DFT results

InGaS2 (P3m1)
functional: MACE-MPA-0+D3(BJ) (machine-learned potential)
lowest optical-branch frequency at the BZ center (negative for an imaginary mode): 22.99 1/cm

UAgP2 (I4/mmm)
functional: PET-OMat-S (machine-learned potential)
lowest optical-branch frequency at the BZ center (negative for an imaginary mode): 60.66 1/cm

Ti8Fe2InGa5 intermetallic (No. 139)
functional: PET-OMat-S (machine-learned potential)
lowest optical-branch frequency at the BZ center (negative for an imaginary mode): 60.66 1/cm

yttrium titanium nitride YTi3N4 (No. 194)
functional: PET-OMAD-S (machine-learned potential)
lowest optical-branch frequency at the BZ center (negative for an imaginary mode): 84.08 1/cm

Mn4Bi3 intermetallic (No. 12)
functional: PET-OMat-S (machine-learned potential)
lowest optical-branch frequency at the BZ center (negative for an imaginary mode): 38.80 1/cm

Ge3Si3C8 (No. 160)
functional: MACE-MPA-0 (machine-learned potential)
lowest optical-branch frequency at the BZ center (negative for an imaginary mode): 79.42 1/cm

NiAgCu6 (P2/m)
functional: EAM (force field)
lowest optical-branch frequency at the BZ center (negative for an imaginary mode): 19.95 1/cm

Hf2NbSb (Ama2)
functional: PET-OMAD-S (machine-learned potential)
lowest optical-branch frequency at the BZ center (negative for an imaginary mode): 81.44 1/cm

magnesium iridium oxide MgIr2O6 (No. 113)
functional: MACE-MPA-0 (machine-learned potential)
lowest optical-branch frequency at the BZ center (negative for an imaginary mode): 93.94 1/cm

rhodium cobalt arsenide Rh2CoAs (No. 139)
functional: DFT (PBEsol)
lowest optical-branch frequency at the BZ center (negative for an imaginary mode): 87.74 1/cm

gallium aluminum telluride GaAlTe2 (No. 187)
functional: rev-vdW-DF2
lowest optical-branch frequency at the BZ center (negative for an imaginary mode): 15.46 1/cm

C20H20F6O4PS12 (No. 2), pressure: 0.5 GPa
functional: r²SCAN+D3(BJ)
lowest optical-branch frequency at the BZ center (negative for an imaginary mode): 37.56 1/cm

Ag2BaSiO3Se (No. 35)
functional: DFT (PBEsol)
lowest optical-branch frequency at the BZ center (negative for an imaginary mode): -25.83 1/cm

MnFe2PtNi2 intermetallic (No. 47)
functional: SevenNet-l3i5 (machine-learned potential)
remark: doubtful: it relaxed to a cell whose proportions differ from the given one's by over 8%
lowest optical-branch frequency at the BZ center (negative for an imaginary mode): 75.72 1/cm

Pt10CoNi intermetallic (No. 10)
functional: EAM (force field)
remark: not the ground state
lowest optical-branch frequency at the BZ center (negative for an imaginary mode): -45.39 1/cm

CuAsN2 (No. 122)
functional: PET-OMAD-S (machine-learned potential)
lowest optical-branch frequency at the BZ center (negative for an imaginary mode): 90.23 1/cm

Mo8Co intermetallic (No. 139)
functional: PET-OMat-S (machine-learned potential)
lowest optical-branch frequency at the BZ center (negative for an imaginary mode): 101.3 1/cm

Zn5MgS3Te3 (No. 156)
functional: PET-OMAD-S+D3(BJ) (machine-learned potential)
lowest optical-branch frequency at the BZ center (negative for an imaginary mode): 26.82 1/cm

YIn2AlSb4 (I4/mmm)
functional: PET-MAD-S 1.6 (machine-learned potential)
lowest optical-branch frequency at the BZ center (negative for an imaginary mode): -92.55 1/cm

Mg2Pt9Ni (P4/mmm)
functional: DFT (PBEsol)
lowest optical-branch frequency at the BZ center (negative for an imaginary mode): 59.84 1/cm

sodium scandium hydride Na2ScH5 (No. 123)
functional: DFT (PBEsol)
lowest optical-branch frequency at the BZ center (negative for an imaginary mode): -517.5 1/cm

SiO2 (No. 230), +1.5% isotropic strain within the (111) plane
functional: r2SCAN meta-GGA
lowest optical-branch frequency at the BZ center (negative for an imaginary mode): 31.27 1/cm

tin sulfide SnS2, atomically thin sheet, biaxial strain ε∥ = +1.2%
functional: DFT-LDA
lowest optical-branch frequency at the BZ center (negative for an imaginary mode): 196.5 1/cm

Zr2GeC MAX phase
functional: HSE06 hybrid DFT
lowest optical-branch frequency at the BZ center (negative for an imaginary mode): 77.68 1/cm